First-principles data

crystal	space group	system	functional	remark	upper cutoff frequency for 50% of the cumulative phonon thermal conductivity [THz]	phonon mean free path at 50% cumulative thermal conductivity [nm]
zinc telluride	F-43m	antimony at the tellurium position (SbTe), defects of charge -1 at 1×10²⁰ cm⁻³, 300 K, single-mode relaxation time approximation, no scattering by free electrons or holes	HSE06 (partly with r2SCAN force constants) + T-matrix and Boltzmann transport	the same calculation in r2SCAN missed its lab check on dopants that give free carriers; the defect's scattering is probably a little low; the change in the bonds probably reaches beyond the atoms calculated	0.96	420
gallium(III) antimonide-I	-	cobalt at the gallium position (CoGa), charge state -1, 3 unpaired electrons, free-carrier scattering neglected, defect concentration 1 × 10²⁰ cm⁻³, T = 300 K, RTA	PBEsol (partly with r2SCAN force constants) + T-matrix and Boltzmann transport	the same calculation in r2SCAN missed its lab check on dopants that give free carriers; the defect's scattering is probably a little low; leaves out scattering by the defect's spin or reorientation; the host's gap nearly or wholly closes in this functional	1.1	450
4H-carborundum	-	tantalum at the carbon position (TaC), polytype 4H, C k-site, charge state +2, 1 unpaired e⁻, Ta relaxed off-site, carrier scattering excluded, N_def = 1E20/cm³, 300 K, single-mode RTA	r2SCAN + T-matrix and Boltzmann transport	this method missed its lab check on dopants that give free carriers; the defect's scattering is probably a little low; leaves out scattering by the defect's spin or reorientation	2.1	660
argutite (germanium(IV) oxide)	-	tungsten at the germanium position (WGe), q = +1, 1 unpaired spin, defect density 1e20 cm⁻³, RTA at 300 K without phonon-carrier scattering	r2SCAN + T-matrix and Boltzmann transport	this method missed its lab check on dopants that give free carriers; the defect's scattering is probably a little low; leaves out scattering by the defect's spin or reorientation	4.0	50
IGZO	R3m	lead at the zinc position (PbZn), ordered model, q = +2, n_def = 1×10²⁰ cm⁻³, T = 300 K, BTE-RTA without phonon-carrier scattering	PBEsol (partly with r2SCAN force constants) + T-matrix and Boltzmann transport	the same calculation in r2SCAN missed its lab check on dopants that give free carriers; the defect's scattering is probably a little low; the real, disordered material conducts heat much less well	1.2	210